* NiCuAl2(110) surface in P4/mmm, d_slab = 6.1 Å: r2SCAN meta-GGA electron work function 4.81 eV
* PdAuSn6Bi2(001) surface in P2, d_slab = 17.6 Å: r2SCAN meta-GGA electron work function 4.11 eV
* AgAuSn(100) surface in I4mm, d_slab = 7.3 Å: DFT (PBEsol) electron work function 4.46 eV
* TiCrC2(11-20) surface in R-3m, d_slab = 8.8 Å: RPBE (remark: doubtful) electron work function 4.06 eV
* TiCo2Hg(110) surface in Fm-3m, d_slab = 8.6 Å: r2SCAN meta-GGA electron work function 4.58 eV
* HfVN2 in P-6m2, (11-20) surface, 5.9 Å film: DFT (PBEsol) electron work function 3.76 eV
* silver(111) surface, d_slab = 4.7 Å: rev-vdW-DF2 electron work function 4.67 eV [measured: work function = 4.6 eV (single crystal, (111) face, UPS secondary electron cutoff)]
* NbAs in I41md, (100) surface, 5.2 Å film: DFT (PBE) electron work function 4.54 eV
* IrPd3(010) surface in P21/m, d_slab = 7.7 Å: DFT (PBEsol) electron work function 5.29 eV
* Li2Pt3B(001) surface in P4332, d_slab = 8.4 Å: BLYP electron work function 3.97 eV
* Cd2SSe(11-20) surface in R-3m, d_slab = 6.0 Å: PW91 electron work function 4.77 eV
* hcp Co in P63/mmc, (0001) surface, 7.9 Å film: DFT (PBEsol) electron work function 5.11 eV [measured: work function = 5.2 eV (single crystal, (0001) face, angle-resolved photoemission)]
* ZrSnSe4 in P2/m, two-dimensional (2D) nanosheet, thickness of 2 layers: PBE+D3(BJ) electron work function 5.84 eV
* Ru2NiSi6 in Immm, (100) surface, 7.7 Å film: DFT (PBEsol) electron work function 4.93 eV
* SnSi2 in I4/mmm, (110) surface, 7.1 Å film: DFT (PBEsol) electron work function 3.92 eV
* Bi3SbTa4Se16, two-dimensional (2D) nanosheet: DFT (PBEsol) electron work function 5.44 eV